Simulation summary

crystal; space group; system; functional; remark; result
a-In-Ga-O (cation ratio In:Ga = 1:2); -; "O atom (neighbours Ga at 1.84 Å (which has 4 O), Ga at 1.89 Å (5 O), Ga at 1.95 Å (4 O); 3.61 Å from the defect) at an O vacancy with one H 3.6 Å away (charge -1; as H on metal; the missing O was bonded to 1 In and 2 Ga; the metals nearest to the vacant site are In at 1.5 Å, Ga at 1.7 Å, In at 2.5 Å, Ga at 3.0 Å and Ga at 3.3 Å)"; HSE06 ΔSCF on r²SCAN geometries; "not checked against measurements; a learned potential made the glass; metals trap two of the electrons, and in HSE06 such forms are almost never as stable as charge +1; without the cell's charged background, about 0.2 eV higher per unit of positive charge"; EB(O 1s) − ⟨EB(O 1s, defect-free film)⟩ -0.17 eV
gaseous SnH2(NHMe2); -; name: (dimethylamine)dihydridotin; binary-encounter-Bethe (BEB) theory on G0W0 levels//ωB97X-D3(BJ); not checked against measurements; "total electron-impact ionization cross section at 50 eV 14.3 Å²; total electron-impact ionization cross section at 70 eV 14.5 Å²; total electron-impact ionization cross section at 100 eV 13.5 Å²; total electron-impact ionization cross section at 200 eV 10.2 Å²; total electron-impact ionization cross section at 500 eV 5.78 Å²; total electron-impact ionization cross section at 1000 eV 3.45 Å²"
GaAs (F-43m) with Y on 1.56% of the Ga sites (3.4×10²⁰ cm⁻³); -; periodic array of neutral dopants, at the undoped r2SCAN lattice, no spin-orbit coupling; r²SCAN; not checked against measurements; "mean height above the valence-band top of the Y d level resonant with the conduction band 2.22 eV; offset from the valence band maximum to the low-energy edge of the yttrium d resonance in the conduction band 2.09 eV; Y d-level top in the CB (relative to VBM) 2.38 eV; electron occupancy of the resonant Y d level in the CB 0.0 %; proportion of the yttrium d level in the conduction band residing on yttrium 33 %"
Si vacancy near the Al2O3/Si(001) interface; -; 0.4 Å into the Si from interface 2, the lower (001) face of Si against Al2O3, at a site bonded to 2 O + 2 Si; r²SCAN; "one site in one model; one charge is only metastable; includes a wider rearrangement of the stack; the carrier is trapped on other atoms nearby; its rebonding leaves an atom further out short of a bond; not converged with the cell's size; the same calculation in HSE06 missed its lab check"; thermodynamic charge-state transition energy (+1/0) from the top of the silicon valence band -0.46 eV
gas-phase dissociative electron attachment e⁻ + Hf(NMe2)3(NSi2H6) → Hf(NMe2)3 + NSi2H6⁻; -; -; PBE0-D3(BJ)//ωB97X-D3(BJ); not checked against measurements; Eth (thermochemical, 0 K) 2.15 eV
first transition state in the aqueous cleavage of the Si-Si bond of SiH(SiH3)F-SiH3 (a cluster model of silicon) by water (helped by NH3); -; "3 further explicit waters, etchant at 1 mol/L, associative path; at this point: Si-O forms and H transfer"; ωB97M-V/SMD//B3LYP-D4; -; "WBI of the Si–Si bond to the leaving group 0.96; IAO partial charge of the central Si 0.74 e; IAO charge on the leaving Si 0.34 e; WBI(Si–O, forming) 0.38"
HfZrO4; Pc; (N_O–Sr_Hf) defect complex, polar orthorhombic phase, Hf and Zr in alternate (001) planes, charge 0, spin 1/2, on the O site with 2 Hf and 1 Zr at a mean 2.11 Å, about C1 symmetry, nucleus: O with 1 N at 1.38 Å, 2 Zr at 2.26 to 2.35 Å and 2 Hf at 2.37 to 2.64 Å, 1.38 Å from the atom with the most spin; PBEsol on HSE06 geometries; -; "isotropic ¹⁷O hyperfine constant A_iso -6.34 MHz; electron–nuclear dipolar coupling constant T for ¹⁷O (A∥ = A_iso + 2T) -27.6 MHz; ¹⁷O CQ -10.6 MHz; Voronoi atomic spin population ρ 0.162 electrons"
beta-Si3N4; -; (Al_Si–V_N) defect complex, N site with Si coordination number 3 and average bond distance 1.73 Å, supercell moment 0 μB for charge 0, 1 μB for charge -1; HISS; this method missed its lab check; "E(−/0) - E_VBM 4.13 eV; E_CBM - E(−/0) 2.50 eV"
reaction SiCl4* → SiCl3* + Cl* on Ru/Si-terminated CsCl-type RuSi(110) with 2.1 trimethylenemethane (tmm) per nm² preadsorbed; -; 0.97 nm² cell, tmm: trimethylenemethane; r²SCAN+rVV10//rev-vdW-DF2; "the same calculation in rev-vdW-DF2 missed its lab check on clean surfaces' barriers; DFT didn't follow the whole path"; "barrier height from the adsorbed reactant to the transition state 0.78 eV; apparent activation energy relative to the gas-phase reactant 0.28 eV"
WC; P-6m2; free-standing 1.28 nm thick (0001) film, 9 atomic layers, both faces W-terminated, with 6.8 O atoms/nm² adsorbed in an ordered layer on the top face; r²SCAN; -; "relaxed interlayer distance between layers 1 and 2 from the top 1.380 Å; relaxed interlayer distance between layers 2 and 3 from the top 1.435 Å; relaxed interlayer distance between layers 3 and 4 from the top 1.417 Å"
solid Gd(C12H22NO2)3 (C12H22NO2 has SMILES CCC(C=C([O-])C(C)(C)C)=NCCOC); -; molecular crystal, SG P-1, 2 f.u./primitive cell, hypothetical packing modeled on the Nd analog; rev-vdW-DF2; "this method missed its lab check on differences between like compounds; this functional's sublimation energies depend on the pseudopotentials"; Δ_subH at 298 K 183.7 kJ mol⁻¹
amorphous In-Ga-Zn oxide (In:Ga:Zn = 10:1:1); -; In atom (bonded to 6 O at 2.14 to 2.31 Å) (the higher in coupling of 2 such), defect-free, quenched sample 7; HSE06 on r²SCAN geometries; "such values missed their lab check, which had only other elements; a learned potential made the glass"; ¹¹⁵In nuclear quadrupole coupling constant (C_Q) 260 MHz
the aqueous cleavage of the Si-N bond of SiF3-NHCH3 (a cluster model of SiCN) by F⁻; -; 3 further explicit waters, etchant at 1 mol/L, associative path; r²SCAN-D4/SMD//B3LYP-D4; this method missed its lab check; "free energy of the pre-reaction complex with respect to the isolated reactants at 25 °C 21.7 kJ mol⁻¹; Gibbs free energy of the first intermediate (adduct) relative to the separated reactants at 25 °C -29.0 kJ mol⁻¹; G(INT2, adduct) − G(separated reactants) at 25 °C 3.6 kJ mol⁻¹; ΔG(INT3, adduct) vs. separated reactants at 25 °C -82.6 kJ mol⁻¹; ΔG(TS4) vs. separated reactants (Si–N cleavage, 25 °C) -38.0 kJ mol⁻¹; relative free energy of the product complex (PC) at 25 °C, with the sum of the isolated reactants set to zero -80.6 kJ mol⁻¹"
aqueous reaction of water with the SiGe model cluster GeH2(SiH3)-SiH3 that breaks the Ge–Si bond; -; direct pathway with no adduct intermediate, in pure water, 2 extra water molecules treated explicitly; ωB97M-V/SMD//B3LYP-D4; "this method missed its lab check; ωB97M-V's barriers for Ge and SiGe are far above those from measured etch rates"; "gas-phase electronic energy term in the Gibbs free energy barrier ΔG‡ at 25 °C 168.9 kJ mol⁻¹; continuum solvation correction ΔΔG_solv to the free-energy barrier at 25 °C -6.2 kJ mol⁻¹; ZPE contribution to ΔG‡ at 25 °C 3.1 kJ mol⁻¹; thermal enthalpy correction to ΔG‡ (excluding ZPE) at 25 °C -2.2 kJ mol⁻¹; ΔG‡ − ΔH‡ at 25 °C (entropic term, −TΔS‡) 46.0 kJ mol⁻¹"
clean α-Al2O3(1-102) surface; -; "Si atom (in C3H9Si; bonded to 3 C, and to O of the surface) of reacted SiMe3Cl (split into C3H9Si (on O) and Cl (on Al)), adsorbed at an areal density of 0.82/nm²"; r²SCAN ΔSCF on r²SCAN+rVV10 geometries; "not checked against measurements; other products may be lower"; "Si 2p3/2 CLS (ref.: Si bonded to 3 C and 1 Cl in gas-phase TMSCl) -0.47 eV; ΔEIS(Si 2p3/2) relative to Si bonded to 3 C and Cl in gaseous SiMe3Cl 0.38 eV; ΔEFS, final-state part of the Si 2p3/2 CLS referenced to Si bound to 3 C and Cl in gaseous (CH3)3SiCl -0.85 eV"
product complex of the gas-phase protolysis NiCp(NO) + CH3OH → Ni(CH3O)(NO) + CpH; -; multiplicity: singlet; ωB97X-D3(BJ); spin-contaminated; "nickel–carbon distance for the bond that the reaction cleaves 2.39 Å; MBO(Ni–C) for the bond broken during the reaction 0.46; hydrogen–oxygen distance for the bond that the reaction cleaves 2.19 Å; MBO(H–O) for the bond broken during the reaction 0.03; r_Ni–O (bond formed during the reaction) 1.80 Å; Ni-O Mayer bond order (bond formed by the reaction) 0.82"
a 4-atom Mg cluster on bare InP(110); -; lowest form found, unreacted with the surface; HSE06+D3(BJ)//r²SCAN+rVV10; "the same calculation in r2SCAN+rVV10 missed its lab check; a much lower form may have been missed; rests on an intact structure that is metastable against reacting with the surface; the flat form isn't level"; "energy released per atom on forming the adsorbed cluster from free gas-phase atoms (positive if exothermic) 1.58 eV; energy to split into supported clusters of 2 and 2 atoms 0.20 eV"
amorphous InGaZnO_x (In/Ga/Zn molar ratio 1/2/1); -; "Zn atom (neighbours O at 1.94, 1.96 and 2.01 Å; H at 1.78 Å; nearest metal In at 2.86 Å; 1.78 Å from the defect) at an O vacancy with one H 3.4 Å away (charge 0; as H on metal; the missing O was bonded to 1 In, 2 Ga and 1 Zn; the metals nearest to the vacant site are In at 1.8 Å, Zn at 2.0 Å, Ga at 2.5 Å, Ga at 3.2 Å and Ga at 3.3 Å)"; r²SCAN; "a learned potential made the glass; this form is never the stable one in HSE06"; "s contribution to the local spin moment in the PAW sphere 0.005 electrons; p spin population ρp inside the atom's PAW sphere 0.022 electrons; nd↑ − nd↓ in the atom's PAW sphere 0.023 electrons"
(OH + H)/Si(100)-(2×1) at one pair per dimer with all OH along the same edge of the row; -; "reaction O-H* + O-SiH2(NEt2)* → (O)2SiH2* + HNEt2 (later ligand exchange; following O-H* + SiH2(NEt2)2 → O-SiH2(NEt2)* + HNEt2; the grafted Si is bonded to one O of the surface), periodic cell with a 1.18 nm² cross section"; r²SCAN+rVV10; -; "change in outward dipole moment per cell from the initial surface to the transition state 0.57 e Å; TS partial charge on the reacting O atom (Hirshfeld partitioning) -0.39 e; TS partial charge on the reacting H atom (Hirshfeld partitioning) 0.10 e; TS partial charge on the reacting Si atom (Hirshfeld partitioning) 0.42 e; TS partial charge on the reacting N atom (Hirshfeld partitioning) -0.06 e"
one cesium atom on an unsupported InSe monolayer with one selenium vacancy on the upper side; -; -; r²SCAN+rVV10; "this method missed its lab check; may not be converged"; "transition-state energy relative to the isolated atom, for passage through the sheet 0.96 eV; ETS for penetration vs. bulk Cs 1.74 eV; energy relative to an adatom on the pristine sheet at the transition state for passing through 2.84 eV"
C2H5 adsorbed on Mo(110) precovered with 2.3 (EtCp) per nm²; -; 1.75 nm² cell; rev-vdW-DF2; "this method missed its lab check on clean surfaces; the clean surface's cell may differ in width"; change in adsorbate binding energy from the clean surface (positive = weakened, negative = strengthened) 0.50 eV
gas-phase silylation reaction MoF5 + SiH2Cl2 → Mo(SiHCl2)F4 + HF; -; -; ωB97X-D3(BJ); -; "H-F bond length in the second product (bond formed by the reaction) 0.93 Å; Mayer bond order (MBO) of the newly formed H–F bond in the second product 0.97"
Ba-doped antipolar orthorhombic Pbca Hf0.25Zr0.75O2 with 6.25% Ba on the cation sites and 3.12% charge-compensating O vacancies on the O sites; -; zero stress, one Zr23Hf7Ba2O62 special quasirandom structure (SQS); r²SCAN+rVV10; -; "mean Bader charge on Ba atoms 1.54 e; mean Bader charge on Zr atoms 2.67 e; mean Bader charge on Hf atoms 2.72 e; mean Bader charge on O atoms -1.35 e"
antiparallel bilayer of MgCl2 on ZrS2 halfway between AbC AcB and AbC BaC stacking; -; stacking listed bottom to top, anions in uppercase, layers strained to a common in-plane lattice constant; HSE06-D3(BJ) on r²SCAN+rVV10 geometries; "not checked against measurements; sensitive to the layer spacing, which this method didn't relax"; total energy minus that of the AbC AcB-stacked structure 18.98 meV per unit cell
one Br atom on free-standing graphene with a divacancy whose 4 rim atoms are replaced by O; -; at the maximum of the minimum-energy path through the sheet; r²SCAN+rVV10; bonds of the sheet break open; "guest–midplane distance 0.42 Å; AIM atomic charge q(Br) 0.15 e; magnetic moment in the PAW sphere of Br 0.00 μ_B; minimum interatomic distance d_min between guest bromine and the sheet's carbon 1.83 Å; max. atomic displacement (sheet) 3.08 Å; energy cost of deforming the sheet 4.48 eV"
clean Ru(0001) surface; -; "band of the twist of CH2 bonded to O and Ru (mixed with the rock of CH2 bonded to O and Ru; one mode per cell) at the reacting site after the step OMe* → H2C=O* + H* (earlier: OMe is adsorbed alone), lateral cell size 1.0 nm²"; rev-vdW-DF2; "not checked against measurements; the product may have lower forms"; IIR per cell (E ⊥ surface) 0.0 km/mol
AlP (F-43m) with Se on 3.12% of the P sites (7.6×10²⁰ cm⁻³); -; periodic array of neutral dopants, at the undoped r2SCAN lattice, no spin-orbit coupling; HSE06 on r²SCAN geometries; not checked against measurements; electron–dopant scattering potential (rms matrix element × cell volume) for states 1.15 Å⁻¹ apart and 0.00 eV from the band edge 87 eV Å³
monoclinic (P21/c) ZrO2 with Ca on 3.12% of the cation sites and W on 3.12% of the cation sites; -; stress-free, one quasi-random Zr30CaWO64 cell; r²SCAN; not checked against measurements; "shortest pseudocubic lattice parameter 5.157 Å; intermediate pseudocubic lattice parameter 5.226 Å; pseudocubic long-axis length 5.329 Å"
Ru2Al3; I4/mmm; Os_Ru, chemical-potential range limited by precipitation of the pure elements or by vacancies forming spontaneously, without other compounds as competing phases; optB86b-vdW on r²SCAN geometries; not checked against measurements; "dissolution energy of Os from bulk Os (Ru-rich) 0.50 eV; dissolution energy of Os from bulk Os (Al-rich) -1.17 eV"
HfSiO4; I41/amd; La on Hf's site next to interstitial H, charge +2, spin 1, about C1 symmetry, nucleus: O with 1 Si at 1.66 Å and 2 Hf at 2.20 to 2.31 Å, 7.76 Å from the atom with the most spin; DD-PBE0 on HSE06 geometries; the defect's images may have set the spin's place; "isotropic ¹⁷O hyperfine constant A_iso -30.4 MHz; electron–nuclear dipolar coupling constant T for ¹⁷O (A∥ = A_iso + 2T) -32.4 MHz; Voronoi atomic spin population ρ 0.388 electrons"
In2O3 (Ia-3) with Mn on 3.12% of the In sites (9.5×10²⁰ cm⁻³); -; periodic array of neutral dopants, site beside 6 O, at the undoped r2SCAN lattice, site symmetry 2, no spin-orbit coupling; TASK on r²SCAN geometries; "not checked against measurements; another form is close in energy, and other methods may prefer it"; "CB group velocity divided by that of the pristine host, corrected for supercell folding and taken at the level one electron per impurity atom would reach 0.98; Bloch character of the unfolded conduction band at the filling level for one electron per dopant atom 98 %; fraction of conduction-band weight on manganese at the level one electron per dopant would fill to 0.6 %; wavefunction weight of the undoped conduction band on the replaced atom, at the nominal Fermi level for one electron per impurity atom 1.7 %"
polar orthorhombic Pca2₁ ZrO2 with Al on an Zr site paired with a vacant O site at the 180° domain wall on (010); -; sign change of the tetragonal order parameter at a locally Pbca wall, polar sheets in register, charge +1 defect at (x, y, z) = (0, 0, 0) and (-0.25, -0.25, -0.25) of the nonpolar parent cell, 3-fold O site, one such defect every 54 Å² of wall; r²SCAN+rVV10; the defect changes its form as the wall passes; "shortest aluminum bond at the most stable domain-wall position 1.83 Å; QTAIM (Bader) net charge of Al at its lowest-energy position at the domain wall 2.59 e; shortest bond distance around Al in the more stable domain 1.83 Å; Bader charge of Al in its preferred domain 2.59 e"